First-principles data

[GGA-PBEsol] Hf3AuCu2Zn3 (P-62m), (10-10) surface, 6.0 Å film: workfunction = 3.96 eV
[MACE-MPA-0 (machine-learned potential)] Ti₆Pb₂O (titanium lead oxide) (P-3m1): formation energy = -0.70 eV/atom
[HISS] ilmenite-type zinc metastannate(10-11) surface, slab thickness = 8.7 Å: EA = 4.71 eV
[vdW-DF3-opt2] Sc4Pt2PdAg (R-3m): N(E) within ~0.4 eV of EF = 0.736 states/eV per atom
[rSCAN] ordered Sn₀.₂₅Ge₀.₅Si₀.₂₅O₂ (Cmmm), neutral point defect Sn_Ge, relative to the pure elements, supercell of 24 atoms (remark: doubtful: it includes the strain energy of another functional's geometry): formation enthalpy = 0.46 eV
[HSE] rubidium oxide, (10-10)-oriented film, thickness ~14 Å, K replacing the outermost Rb atoms: calculated band gap = 0.98 eV
[vdW-DF-cx] intermetallic Mo₄Cr₃ (Cmmm), point defect Pb_Mo (14-fold site), substitution level 1/16 (remark: doubtful: it includes the strain energy of another functional's geometry): substitution energy = 2.03 eV
[BLYP] intermetallic V₂Ru₃Ir₃ (Pm), neutral point defect Vac_Ir (site 2 of 3), relative to the pure elements, supercell of 32 atoms (remark: doubtful: it includes the strain energy of another functional's geometry): formation enthalpy = 1.95 eV
[r²SCAN] Mg₃MoN₄ (magnesium molybdenum nitride) (C2/m), (001) facet, slab thickness = 12.1 Å: valence band maximum below the vacuum level = 4.31 eV
[GGA-PBEsol] TiMnGaC (P63mc), (10-10) surface, 10.2 Å film (remark: doubtful): magnetization M = 0.25 μB/atom
[mBEEF] intermetallic TiTaMo₂(110) surface (P4mm), slab thickness = 4.4 Å: N(E) within ~0.2 eV of EF = 1.535 states/eV per atom
[r²SCAN+rVV10] Pd₆Ge₂Sb (P31m), point defect Al_Sb, substitution level 1/6: N(E) within ~0.4 eV of EF = 0.196 states/eV per atom